According to HSE06 + Boltzmann transport with a constant mean free path, Hf2Zn [I4/mmm] (r2SCAN structure) (remark: the same calculation in r2SCAN missed its lab check) has an ordinary weak-field Hall coefficient at 295 K (negative if electron-like) (field along a) of -2.50 ×10⁻¹⁰ m³/C, an ordinary weak-field Hall coefficient at 295 K (negative if electron-like) (field along c) of -1.65 ×10⁻¹⁰ m³/C and an ordinary weak-field Hall coefficient at 295 K (negative if electron-like) (averaged over directions) of -2.22 ×10⁻¹⁰ m³/C. According to LAK + Boltzmann transport with a constant mean free path, Ca5Si3 [I4/mcm] (r2SCAN structure) (remark: the same calculation in r2SCAN missed its lab check; the structure isn't fully relaxed; its Fermi surface is small, so slight doping could change this greatly; the mean Hall coefficient's sign depends on the scattering that is assumed) has an ordinary weak-field Hall coefficient at 295 K (negative if electron-like) (field along a) of 6.06 ×10⁻¹⁰ m³/C, an ordinary weak-field Hall coefficient at 295 K (negative if electron-like) (field along c) of -122 ×10⁻¹⁰ m³/C and an ordinary weak-field Hall coefficient at 295 K (negative if electron-like) (averaged over directions) of -36.8 ×10⁻¹⁰ m³/C. According to r²SCAN + Boltzmann transport with a constant mean free path, RhBi2 [P21/c] (r2SCAN structure, axes b < a < c) (remark: this method missed its lab check; the bands' parts of the mean Hall coefficient nearly cancel, so unequal scattering could change even its sign; so anisotropic that a polycrystal's value can lie far from the mean) has an ordinary weak-field Hall coefficient at 295 K (negative if electron-like) (averaged over directions) of -12.3 ×10⁻¹⁰ m³/C. According to PBEsol + Boltzmann transport with a constant relaxation time, YCu4Al8 [I4/mmm] (r2SCAN structure) (remark: the same calculation in r2SCAN missed its lab check on Hall coefficients for a constant mean free path; a component's sign depends on the scattering that is assumed) has an ordinary weak-field Hall coefficient at 295 K (negative if electron-like) (field along a) of 4.97 ×10⁻¹⁰ m³/C, an ordinary weak-field Hall coefficient at 295 K (negative if electron-like) (field along c) of 1.57 ×10⁻¹⁰ m³/C and an ordinary weak-field Hall coefficient at 295 K (negative if electron-like) (averaged over directions) of 3.83 ×10⁻¹⁰ m³/C. At the r²SCAN + spin-orbit coupling + Boltzmann transport with a constant mean free path level, NbHg3F6 [P-31m] (geometry optimized at the r²SCAN level) (remark: the same calculation in r2SCAN missed its lab check; without dispersion, so weakly bound layers or chains may lie too far apart; the mean Hall coefficient's sign depends on the scattering that is assumed; may not be converged; so anisotropic that a polycrystal's value can lie far from the mean; numerically unsure, as it hardly conducts in one direction) shows an ordinary weak-field Hall coefficient at 295 K (negative if electron-like) (field along a) of -1.87 ×10⁻¹⁰ m³/C, an ordinary weak-field Hall coefficient at 295 K (negative if electron-like) (field along c) of -2.12 ×10⁻¹⁰ m³/C and an ordinary weak-field Hall coefficient at 295 K (negative if electron-like) (averaged over directions) of -1.96 ×10⁻¹⁰ m³/C. At the r²SCAN + spin-orbit coupling + Boltzmann transport with a constant mean free path level, YAgSn [P63mc] (r2SCAN structure) (remark: the same calculation in r2SCAN missed its lab check; the mean Hall coefficient's sign depends on the scattering that is assumed; so anisotropic that a polycrystal's value can lie far from the mean) shows an ordinary weak-field Hall coefficient at 295 K (negative if electron-like) (field along a) of -36.1 ×10⁻¹⁰ m³/C, an ordinary weak-field Hall coefficient at 295 K (negative if electron-like) (field along c) of 8.43 ×10⁻¹⁰ m³/C and an ordinary weak-field Hall coefficient at 295 K (negative if electron-like) (averaged over directions) of -21.2 ×10⁻¹⁰ m³/C. At the r²SCAN + Boltzmann transport with a constant mean free path level, La2PI2 [P-3m1] (geometry optimized at the r²SCAN level) (remark: this method missed its lab check; without dispersion, so weakly bound layers or chains may lie too far apart; so anisotropic that a polycrystal's value can lie far from the mean; numerically unsure, as it hardly conducts in one direction) shows an ordinary weak-field Hall coefficient at 295 K (negative if electron-like) (field along a) of -5.41 ×10⁻¹⁰ m³/C, an ordinary weak-field Hall coefficient at 295 K (negative if electron-like) (field along c) of -10.2 ×10⁻¹⁰ m³/C and an ordinary weak-field Hall coefficient at 295 K (negative if electron-like) (averaged over directions) of -7.00 ×10⁻¹⁰ m³/C. According to HSE06 + Boltzmann transport with a constant mean free path, B2 RhY [Pm-3m] (geometry optimized at the r²SCAN level) (remark: the same calculation in r2SCAN missed its lab check; the mean Hall coefficient's sign depends on the scattering that is assumed) has an ordinary weak-field Hall coefficient at 295 K (negative if electron-like) of 0.098 ×10⁻¹⁰ m³/C. According to r²SCAN + spin-orbit coupling + Boltzmann transport with a constant mean free path, Mo5SiB2 (T2) (geometry optimized at the r²SCAN level) (remark: the same calculation in r2SCAN missed its lab check) has an ordinary weak-field Hall coefficient at 295 K (negative if electron-like) (field along a) of -0.247 ×10⁻¹⁰ m³/C, an ordinary weak-field Hall coefficient at 295 K (negative if electron-like) (field along c) of -0.840 ×10⁻¹⁰ m³/C and an ordinary weak-field Hall coefficient at 295 K (negative if electron-like) (averaged over directions) of -0.445 ×10⁻¹⁰ m³/C. At the LAK + Boltzmann transport with a constant relaxation time level, LuB12 [Fm-3m] (r2SCAN structure) (remark: the same calculation in r2SCAN missed its lab check on Hall coefficients for a constant mean free path) shows an ordinary weak-field Hall coefficient at 295 K (negative if electron-like) of -4.45 ×10⁻¹⁰ m³/C. According to r²SCAN + Boltzmann transport with a constant mean free path, Al3Cu2 [P-3m1] (geometry optimized at the r²SCAN level) (remark: this method missed its lab check) has an ordinary weak-field Hall coefficient at 295 K (negative if electron-like) (field along a) of 3.01 ×10⁻¹⁰ m³/C, an ordinary weak-field Hall coefficient at 295 K (negative if electron-like) (field along c) of 2.21 ×10⁻¹⁰ m³/C and an ordinary weak-field Hall coefficient at 295 K (negative if electron-like) (averaged over directions) of 2.74 ×10⁻¹⁰ m³/C. At the LAK + Boltzmann transport with a constant mean free path level, Ca5Pd2 [C2/c] (r2SCAN structure, axes b < c < a) (remark: the same calculation in r2SCAN missed its lab check) shows an ordinary weak-field Hall coefficient at 295 K (negative if electron-like) (averaged over directions) of -3.99 ×10⁻¹⁰ m³/C.